crystal, symmetry, case, functional, remark, result
AlRu, Pm-3m, "off-stoichiometric, +0.2 at.% Ru", RPBE + transition-state theory with r2SCAN vibrations, the same calculation in r2SCAN missed its lab check on diffusion in compounds; uses lower magnetic states in which it wasn't relaxed; a lower path may exist, "local Arrhenius slope at 300 °C, as an activation energy, of the net-transport (not tracer) diffusivity of Al 3.84 eV; log10 D_Al (cm²/s) at 100 °C, net transport, not tracer -56.6; log10 D_Al (cm²/s) at 300 °C, net transport, not tracer -38.6; log10 D_Al (cm²/s) at 400 °C, net transport, not tracer -33.5"
amorphous In-Ga-Zn oxide (In:Ga:Zn = 1:3:2), -, "In atom (neighbours O at 2.09, 2.17, 2.21 and 2.30 Å; H at 1.80 Å; nearest metal Zn at 3.01 Å; 1.8 Å from the defect) at interstitial H (charge -1; as H on metal; nearest metals In at 1.8 Å, Zn at 2.2 Å, Zn at 2.9 Å, Zn at 2.9 Å and Ga at 3.1 Å)", r2SCAN ΔSCF, "not checked against measurements; a learned potential made the glass; usually not the lowest form at this charge; includes a lasting rearrangement of the glass; without the cell's charged background, about 0.2 eV higher per unit of positive charge", In 3d core-level binding energy shift relative to the In average in the defect-free film 0.17 eV
"ZrO2:(Sc,Nb) in the polar Pca2₁ phase, on 3.12% and 3.12% of cation sites respectively", -, "fully relaxed Zr30ScNbO64 supercell, one special quasi-random structure", HSE06, -, "mean static relative permittivity at constant strain 25.3; static dielectric constant along the long a axis at fixed strain 21.3; static dielectric constant along b at fixed strain 27.3; κ along the polar axis c (static, fixed strain) 27.2"
atomic N adsorbate/CoSi(100) (mixed Co/Si termination), -, -, rev-vdW-DF2, -, net Bader charge of the adsorbate -1.89 e; change in work function due to adsorption of one adsorbate per 1.17 nm² 0.10 eV; highest harmonic wavenumber of the adsorbate 711 1/cm
N_O in amorphous In-Ga-Zn-O (In:Ga:Zn = 2:2:1), -, "O site, first-shell In at 2.10, 2.11, 2.16 and 2.65 Å in the undefected cell", DD-PBE0, "a learned potential made the glass; not checked against measurements, and a related check on crystals missed; a single hole may be bound too weakly; one site in one model", donor ionization energy (0/+1) 1.37 eV; charge-state transition level (−1/0) under the CBM 1.67 eV; charge-state transition level (0/+1) referenced to the VBM 2.00 eV; acceptor ionization energy (−1/0) 1.70 eV
subsurface interstitial O under the Al/Ir-terminated IrAl(110) surface, -, "the most weakly bound atom of an adsorbed layer of 5.9 O atoms/nm² (3 per cell), with the others left on the surface, most stable site up to 2.15 Å deep", r2SCAN+rVV10 on rescaled rev-vdW-DF2 geometries, "the same calculation in rev-vdW-DF2 missed its lab check on pure metals; metastable, as a structure with another adatom moved lies lower", E_rel with respect to O_ads 2.80 eV
Mo, Im-3m, "free-standing 1.34 nm thick (110) film, 6 atomic layers, 300 K, current along [001]", RPBE on rescaled r2SCAN geometries, not checked against measurements, conductance per unit width in the ballistic limit (Fermi energy shifted by -0.2 eV) 23.3 G₀/nm; conductance per unit width in the ballistic limit (Fermi energy shifted by -0.1 eV) 23.4 G₀/nm; conductance per unit width in the ballistic limit (Fermi energy shifted by +0.1 eV) 25.5 G₀/nm; conductance per unit width in the ballistic limit (Fermi energy shifted by +0.2 eV) 27.2 G₀/nm
wurtzite Al0.67Sc0.33N in which Be replaces 2.08% of the cations and O replaces 2.08% of the anions, -, "fully relaxed Al31Sc16BeN47O supercell, one special quasi-random structure", LDA, not checked against measurements, a 3.244 Å; c 4.906 Å